Computed values

Calculations on the (100) surface of FeCoPt4Ni2 (I4/mmm) (9.5 Å film) with PBEsol yield a work function of 5.29 eV.
Calculations on orthorhombic Ni2Y7Se2 (Imm2, #44) with PET-OMat-S (machine-learned potential) yield a shear modulus (Hill average) of 31.44 GPa, a Young's modulus (Hill average) of 80.53 GPa, a highest zone-centre vibration of the computed cell of 172.7 cm⁻¹, a Poisson's ratio (Hill average) of 0.281, a longitudinal speed of sound in a polycrystal of 4.324 km/s and a transverse speed of sound in a polycrystal of 2.387 km/s.
With DD-RSH-CAM, we obtain for Rh substituting for Si in Bi2Si3O9 (P63/m) (1 in 6) a calculated widest gap near the Fermi level of 4.591 eV, a calculated gap between filled and empty levels of 4.591 eV, a net spin moment of the cell of 1 μB and a largest spin moment on one atom of 0.584 μB.
With BEEF-vdW, we obtain for tetragonal Ru3NbTi2(101) (P4/mmm, #123) (8.7 Å thick film) a density of states within about 0.2 eV of the Fermi level of 0.789 states/eV per atom.
With PET-MAD-S 1.6 (machine-learned potential), we obtain for Ta5Nb4Ru (P4/mmm) (remark: without LO-TO splitting) a highest zone-center phonon frequency of 199 cm⁻¹.
Calculations on Co2VSi2 (I4/mmm) with MS-PBEl yield a density of states within about 0.4 eV of the Fermi level of 0.632 states/eV per atom.
Calculations on monoclinic FeRuP4(110) (P2/m, #10) (9.7 Å thick film) with N12 yield a work function of 4.72 eV.
Calculations on the neutral point defect v_Se (site 1 of 3) in triclinic Sc5TeSe5 (P-1, #2) (33-atom simulation cell) with HSE06 yield a density of states within about 0.4 eV of the Fermi level of 0.429 states/eV per atom.
With r2SCAN, we obtain for the neutral point defect v_In (8-fold site) in orthorhombic In3RhMg2 (Pmma, #51) (vs. pure elements, 24 atoms/cell) (remark: doubtful) a formation energy of 1.88 eV.
With PET-OMAD-S (machine-learned potential), we obtain for tetragonal IrTa4 (I4/m, #87) a volume of 16.8 Å³ per atom.
With PBEsol, we obtain for the point defect In_Ag in tetragonal Ga2AgSe4 (P-42m, #111) (substitution level 1/4) a substitution energy of -1.62 eV.
With PBEsol, we obtain for tetragonal PbInZn4Hf6 (I4/mmm, #139) a bulk modulus of 111 GPa.
With r2SCAN+D3(BJ)-ATM, we obtain for the point defect Cl_Se (3-fold site) in rhombohedral Bi10Se3 (R-3m, #166) (substitution level 1/12) a calculated gap between filled and empty levels of 0.000 eV.
Calculations on cubic ZnRhIrSi(110) (F-43m, #216) (4.2 Å thick film) with r2SCAN+D3(BJ)+SOC yield a work function of 4.94 eV.
With PET-OMat-S (machine-learned potential), we obtain for monoclinic Pd9Co3V8 (Cm, #8) a transverse speed of sound in a polycrystal of 2.504 km/s and an elastic Debye temperature of 348.8 K.
Calculations on P substituting for S (site 4 of 6) in ZrSn4S6Se4 (P3m1) (1 in 18) with r2SCAN+D3(BJ) yield a lattice constant a of 3.738 Å, a lattice constant c of 29.89 Å, a mean distance from the doped site to its 3 nearest neighbours of 2.585 Å and a change in volume per atom of -0.236 %.
Calculations on the point defect Hg_Zn (site 3 of 3) in tetragonal Zn11Ca (I4_1/amd, #141) (substitution level 1/22) with HSE06 yield a substitution energy of 0.22 eV.
Calculations on AlB2-type zirconium boride(10-11) (12.9 Å thick film) with PBEsol yield a surface energy of 3.18 J/m².
With vdW-DF2, we obtain for an ultrathin sheet of monoclinic Hf5Se6Te4 (Cm, #8) (2L) a calculated band gap of 0.00 eV.
Calculations on the neutral point defect v_Pd in tetragonal Pd4SrSi2 (P4_2/mnm, #136) (vs. pure elements, 28 atoms/cell) with r2SCAN yield a formation energy of 1.99 eV.
With r2SCAN, we obtain for the point defect Si_Ga (site 2 of 3) in monoclinic Ga6Fe6Sc (C2/m, #12) (substitution level 1/12) a lattice constant a of 9.758 Å, a lattice constant b of 8.557 Å, a lattice constant c of 4.985 Å, a mean distance from the doped site to its 14 nearest neighbours of 2.801 Å and a change in volume per atom of -0.492 %.
Calculations on the neutral point defect v_As in tetragonal Cr2SrAs2 (I4/mmm, #139) (25-atom simulation cell) with r2SCAN (remark: not the ground state) yield a density of states within about 0.4 eV of the Fermi level of 0.617 states/eV per atom, a spin polarisation near the Fermi level of 2.07 %, a net spin moment of the cell of 29.91 μB and a largest spin moment on one atom of 3.471 μB.
With PBEsol, we obtain for the point defect Hg_Ag in hexagonal argentous fluoride (AgF) (P6_3/mmc, #194) (substitution level 1/18) a density of states within about 0.4 eV of the Fermi level of 0.064 states/eV per atom.
Calculations on the point defect Mn_Ge in tetragonal tungsten digermanide (WGe2) (I4/mmm, #139) (substitution level 1/18) with r2SCAN (remark: doubtful: it includes the strain energy of another functional's geometry) yield a substitution energy of 0.15 eV.